Calculated properties

[r²SCAN+rVV10] Cs2CdI2Cl2 (I4/mmm) (remark: with a line 88% as strong at 109 cm⁻¹): strongest IR peak wavenumber = 188 1/cm
[r2SCAN] CaLaH4F (R3m) (remark: with a line 96% as strong at 693 cm⁻¹): strongest IR peak wavenumber = 664 1/cm
[r2SCAN] RaGaSiH (P3m1) (remark: with a line 98% as strong at 892 cm⁻¹): strongest IR peak wavenumber = 1210 1/cm